Computed values

crystal & symmetry & system & functional & result \\
\hline
ordered Mg0.25Cd0.5Hg0.25Te & #156 & (11-20) slab, 11.5 Å slab & HSE06 & mean nearest-neighbour distance 2.782 angstrom; distance between the top and bottom atomic planes of the slab 9.636 angstrom; minimum atomic pair distance r_min 2.722 angstrom \\
Ir7In & #225 & neutral Ir-site vacancy (V_Ir) (next to 2 In and 10 Ir), simulation box of 32 atoms & HISS & electronic density of states near the Fermi level (within about 0.4 eV) 0.477 states/eV per atom \\